Simulation summary

[rev-vdW-DF2] CH3Cl/MoSi2(10-11) (hexagonal phase, Si termination): ΔE_ZPE,ads = 0.02 eV, q_ads (Bader) = 0.01 e, work-function difference between the surface with and without the adsorbate, one adsorbate per 1.07 nm² = -0.38 eV, largest harmonic frequency of the adsorbed species = 3082 cm^-1
[r2SCAN+rVV10] hydrogenated amorphous carbon (a-C:H) with 36% H (modelled as C96H54), one NH3 molecule (remark: not checked against measurements; the glass is a bond-switching model; for the intact gas, which may also react with the glass): dissolution energy at the most favourable site (referenced to the free gas, negative for binding, 5-cell median) = -0.48 eV, zero-point-corrected solution energy at the lowest-energy site (gas-phase reference, negative when bound, median over 5 cells) = -0.44 eV
[PBEsol ΔSCF on r2SCAN+rVV10 geometries] adsorbate-free W(110), Cl atom (in Cl3Mo; bonded to Mo, and to W of the surface) of the adsorbed product of the step MoCl4* → MoCl3* + Cl* (earlier: MoCl5 dissociates at its bond to Cl), 0.88 nm⁻² coverage (remark: not checked against measurements; the product may have lower forms): Cl 2p3/2 XPS chemical shift referenced to Cl bonded to H in the free HCl molecule after addition of the adsorbate-free surface's work function = -3.52 eV
[rev-vdW-DF2] adsorbate cyclo[CH2CH2CH2CH2CH2] on a HfN(100) slab with Hf and N both in the terminating layer (remark: the program warned about an electronic state): longest C-C bond length in the adsorbate = 1.55 Å
[HSE06] N dangling bond (backed by two Si) with O in place of the N near the interface of Si4O5N2 on Si(001), 4.5 Å into the a-Si4O5N2 from interface 2 (remark: one site in one model): net spin moment, q = 0 = 0.00 μ_B, d(O–Si), shortest bond of the O atom, q = 0 = 1.632 Å, q_IAO(O), charge state 0 = -0.90 e
[B2GP-PLYP-D3(BJ)//ωB97X-D3(BJ)] gas-phase dissociative ionization e⁻ + CF3CH=CHCF3 → CF3CHCH⁺ + CF3 + 2 e⁻, parent molecule: (E)-1,1,1,4,4,4-hexafluoro-2-butene (remark: this method's mean absolute error is over its lab check's limit): thermochemical threshold at 0 K = 13.85 eV
[r2SCAN] Ta at the (11-24)[1-100] symmetric tilt grain boundary in hcp Ru, substituting on the most open Ru site, one solute atom per 0.65 nm² (remark: this method missed its lab check): ΔE_seg (bulk Ru substitutional reference, negative = exothermic segregation) = -0.42 eV
[LAK on r2SCAN geometries] amorphous InGaZnO_x (In/Ga/Zn molar ratio 2/2/1), Ga atom (bonded to 6 O; 3.34 Å from the defect) at interstitial H (charge -1; as a hydroxyl; nearest metals Zn at 2.4 Å, In at 2.7 Å, In at 2.8 Å, Ga at 2.9 Å and In at 3.1 Å) (remark: such values missed their lab check; a learned potential made the glass; metals trap two of the electrons, and in HSE06 such forms are almost never as stable as charge +1): ⁷¹Ga QCC (C_Q) = 6.6 MHz
[r2SCAN on r2SCAN+rVV10 geometries] OH-terminated m-HfO2(-111) (terminal OH: 2.3 nm⁻², bridging OH: 2.3 nm⁻²), surface Hf atom (bonded to 6 O, and to Cl of the adsorbate; 1.8 Å below the adsorbate-free surface's top heavy atom) beside the adsorbed product of the step O-HfCl3* + H2O → O-HfCl2(OH)* + HCl (earlier: HfCl4 binds at O-H and loses Cl as HCl), 0.76 nm⁻² coverage (remark: the product may have lower forms): atoms-in-molecules (AIM) charge on Hf in the ground state = 2.65 e, Bader charge on Hf in the core-hole state, including the charge of the hole = 2.77 e
[r2SCAN-D4//PBE0-D3(BJ)] gas-phase reaction B(NEt2)3 + H2O → B(NEt2)2(OH) + HNEt2 (remark: not checked against measurements): ΔrH(298 K) = -34.8 kJ/mol
[rev-vdW-DF2] the reaction Mo(N(CH3)2)4(g) + 3 (CH3)3CNH2(g) → Mo(s) + 3 CH3C(CH2)CH3(g) + HN(CH3)2(g) + 6 HCN(g) + 10 H2(g) (remark: this method missed its lab check, putting depositions too far uphill): E_elec(products) − E_elec(reactants) = 14.03 eV, Δ_rG at 200 °C, p_i = 1 bar for every gas = 0.58 eV, Δ_rG at 300 °C, p_i = 1 bar for every gas = -1.67 eV, Δ_rG at 400 °C, p_i = 1 bar for every gas = -3.94 eV
[r2SCAN+rVV10] amorphous SiO2 with 4.1 OH per nm², C atom (in C12H31MoN4; bonded to 3 H and C; one of 6 alike) of reacted Mo(NtBu)2(NMe2)2 (turned into C12H31MoN4 (with H from the slab, on O)), coverage 0.34 per nm² (remark: one small patch, and a learned potential made the glass; the surface is metastable, as it has a lower form; other products may be lower): C–H bond length = 1.09 Å, interatomic distance between bonded C atoms = 1.53 Å, perpendicular height above the outermost heavy atom of the adsorbate-free substrate = 4.1 Å
[HSE06 ΔSCF on r2SCAN+rVV10 geometries] clean AlN(10-10), surface Al atom (bonded to 3 N, and to Cl of the adsorbate; level with the adsorbate-free surface's top heavy atom) beside intact adsorbed AlMe2Cl, 1.08 nm⁻² coverage (remark: its lab check passed, but had no case like this; its calibration, in a metal, may not carry over; at best metastable, as a reacted form is lower): Al 2p3/2 XPS peak position on a binding-energy scale zeroed at the adsorbate-free surface's vacuum level and calibrated with one measured line = 78.06 eV
[r2SCAN on r2SCAN+rVV10 geometries] Al2O3 in non-crystalline form, reaction Al-O + CH3OH → Al-OCH3 + H-O of one molecule with one Al-O bond, attack at the Al of one AlO5 unit, on a typical 1.91 Å bond whose leaving O is shared by 4 Al at 91°, 92° and 156° to it (remark: the same calculation in r2SCAN+rVV10 missed its lab check on reaction energies; a learned potential made the glass; other bonds change too; the search is unsure in glasses with a metal; the attacked bond doesn't fully break; includes a lasting rearrangement of the glass): energy change on reaction, starting from the free gas and the gas-free glass (negative when favoured) = 3.86 eV
[B3LYP-D4/C-PCM with 12 explicit outer waters] [Fe(C7H3NO4)(H2O)3]+ in water, octahedral, sextet, ligand bound by 2 carboxyl O and 1 ring N; ligand, in any protonation state: dipicolinate (remark: a structure keeps a stray imaginary mode): mean length of the Fe–O bonds to the ligand's carboxyl donors = 2.046 Å, avg. d(Fe–N_ring) = 2.093 Å, average Fe–OH₂ bond length = 2.036 Å, number of H-bonds donated by the solute to the outer waters = 6, number of hydrogen bonds accepted from outer-sphere water molecules = 4
[ωB97M-V//ωB97X-D3(BJ)] the gas-phase dissociation NbOCl⁻ → NbCl + O⁻ (remark: not checked against measurements): energy change on dissociation at 0 K = 7.57 eV
[RPBE//rev-vdW-DF2] the reaction SiH4* → SiH3* + H* on Rh(111) precovered with 1.3 acac per nm², 1.57 nm² cell, acac: acetylacetonate (remark: it may split as it lands; the path may rise further; only an estimate, as no saddle converged; further bonds break past the saddle; the reactant is unbound in this method, so this means little): energy barrier for the surface reaction from the adsorbed initial state = 0.01 eV
[r2SCAN+rVV10] wurtzite Al0.67Sc0.33N with Si on 2.08% of the cation sites and C on 2.08% of the anion sites, stress-free, one quasi-random Al31Sc16SiCN47 cell, single domain (remark: this method missed its lab check): piezo coefficient d33 = 22.4 pm/V, piezo coefficient d31 = -8.1 pm/V, piezo coefficient d15 = -2.3 pm/V, substrate-clamped piezoelectric response d33,f along c = 12.14 pm/V
[B2GP-PLYP-D3(BJ)//ωB97X-D3(BJ)] ZrFCl⁻ formation by electron attachment to gas-phase ZrF2Cl with loss of a neutral fluorine atom (remark: not checked against measurements; a ground state's spin is unsure): thermochemical threshold at 0 K = 5.59 eV
[B3LYP-D4/C-PCM with no outer waters] [SiF3(OH)(H2O)] (solvent: water), trigonal bipyramid, spin singlet: shortest bond distance d(Si–F) = 1.609 Å, greatest distance from Si to a bonded F atom = 1.635 Å, Si–O(hydroxide) bond distance = 1.624 Å, bond length R(Si–OH₂) = 2.078 Å
[r2SCAN-D4//PBE0-D3(BJ)] gas-phase reaction Sn(NEt2)4 + H2O → Sn(NEt2)3(OH) + HNEt2 (remark: not checked against measurements): ΔrH(298 K) = -42.3 kJ/mol
[PBE0-D3(BJ)/SMD//B3LYP-D4] aqueous cleavage of the B-N bond of B(OH)2-NHBH2 (a cluster model of boron nitride) by H3PO4, 3 extra explicit H2O, [etchant] = 1 M, associative pathway (remark: this method missed its lab check): ΔG‡(25 °C, largest rise from reactants or any earlier minimum) = 78.4 kJ/mol, decadic logarithm of the Eyring–Polanyi rate per bond in s⁻¹ at 25 °C with etchant at 1 mol dm⁻³ = -0.9
[r2SCAN] amorphous In-Ga-Zn oxide (In:Ga:Zn = 1:2:1), Ga atom (bonded to 4 O; 3.92 Å from the defect) at interstitial H (charge -1; as a hydroxyl; nearest metals Ga at 2.3 Å, In at 2.4 Å, Ga at 2.6 Å, Zn at 2.6 Å and In at 2.6 Å) (remark: not checked against measurements; a learned potential made the glass; metals trap two of the electrons, and in HSE06 such forms are almost never as stable as charge +1; includes a lasting rearrangement of the glass; without the cell's charged background, about 0.2 eV higher per unit of positive charge; with the core hole its sign may differ): initial-state contribution to the Ga 1s binding energy shift from the average over Ga atoms in the defect-free film = -0.06 eV, initial-state ΔBE(Ga 1s) vs. the same atom without the defect = 0.05 eV
[TASK on r2SCAN geometries] heavily doped β-Ga2O3 (C2/m) in which Ta occupies 2.5% of the Ga positions (N_Ta = 9.5×10²⁰ cm⁻³), dopants: neutral and periodic, site neighbors: 6 O, lattice: undoped r2SCAN, SOC: off (remark: not checked against measurements): CBM weight on Ta = 3.5 %, conduction band edge spin splitting (minority minus majority) = -0.011 eV
[ωB97M-V/SMD//B3LYP-D4] aqueous cleavage of the Ti-N bond of Ti(NH2)3-NHTi(NH2)3 (a cluster model of a nitrogen-rich nitride of Ti) by OH⁻, microsolvated by 3 additional H2O, c(etchant) = 1 mol/L, bond hydrolysis (remark: this method missed its lab check; includes the metal's uptake of water; the metal may hold too few waters; forms with a further bridge, which can be much lower, were left out): ΔG of the reactant complex vs. separated reactants (25 °C) = -312.5 kJ/mol, Gibbs energy of activation Δ‡G from separated reactants (titanium–nitrogen bond cleavage, T = 25 °C) = -281.3 kJ/mol, free energy of the product complex with respect to the isolated reactants at 25 °C = -298.8 kJ/mol
[r2SCAN+rVV10] antipolar HfO2 (orthorhombic, Pbca, No. 61) with cation-site occupancies of 6.25% La and 6.25% Y and a compensating O-site vacancy fraction of 3.12%, 0 GPa, Hf28La2Y2O62 quasirandom supercell, single configuration: effective number of nearest neighbors of La = 6.5, average bond distance of La to its bonded neighbors = 2.405 Å, effective number of nearest neighbors of Hf = 6.5, average bond distance of Hf to its bonded neighbors = 2.126 Å, effective number of nearest neighbors of Y = 6.8, average bond distance of Y to its bonded neighbors = 2.274 Å
[r2SCAN] cubic diamond (carbon), substitutional chlorine (Cl_C), defect charge of +1: on-site IFC of Cl (softest axis) = 34.4 eV/Å², intermediate principal value of the onsite force-constant tensor Φ_ii of the chlorine atom = 34.4 eV/Å², on-site spring constant k_max of chlorine in the direction of greatest stiffness = 35.8 eV/Å²
[PBEsol + Landauer transport] CsCl-type NiAl Σ3 (111)[1-10] symmetric tilt boundary with interstitial F, segregant areal density 1.76 nm^-2 (remark: the same calculation in r2SCAN missed its lab check on pure metals' clean boundaries; may not be converged): change in specific resistance relative to the clean grain boundary = 0.173 fΩ m², resistance–area product (RA) = 0.852 fΩ m², mean probability of electron backscattering at the interface = 48.0 %, area-normalized Landauer conductance = 0.5635 ×10¹⁵ S/m²
[DD-r2SCAN] MgO (magnesia), vacancy–boron defect pair (V_Mg–B_Mg), charge-state-specific ground-state geometry (remark: not checked against measurements): lowest principal value of the force dipole tensor at defect charge q = -1, Fermi level at the top of the valence band (positive when it dilates the crystal) = -3.2 eV, middle principal elastic dipole moment at charge -1, Fermi level at VBM (sign convention: positive expands the crystal) = 0.4 eV, maximum principal elastic dipole, charge -1, E_F − E_VBM = 0 (positive for expansion) = 8.1 eV
[LAK on r2SCAN geometries] amorphous InGaZnO_x (In/Ga/Zn molar ratio 1/1/4), O atom (bonded to 4 Zn at 1.93 to 2.04 Å), sample 2, generated by quenching, no defect introduced (remark: such values missed their lab check; a learned potential made the glass): ¹⁷O QCC (C_Q) = 1.64 MHz
[r2SCAN+rVV10] (2×1)-reconstructed Si(100) surface with one Si–OH and one Si–H per dimer, all Si–OH on the same side of the row, surface O atom (bonded to H and Si, and to Hf of the adsorbate; level with the adsorbate-free surface's top heavy atom) beside the adsorbed product of the step O-H* + HfCl4 → O-HfCl3* + HCl, 0.85 nm⁻² coverage (remark: the product may have lower forms): O–H bond length = 0.97 Å, O–Si bond length = 1.72 Å, bond length between surface O and adsorbate Hf = 2.44 Å
[HSE06 on r2SCAN+rVV10 geometries] wurtzite AlN with Mg on 16.7% of the cation sites and Hf on 16.7% of the cation sites, (0001) film at +2% biaxial strain, one quasi-random Al32Mg8Hf8N48 cell (remark: this method missed its lab check): computed bandgap (counting any defect levels) = 3.3 eV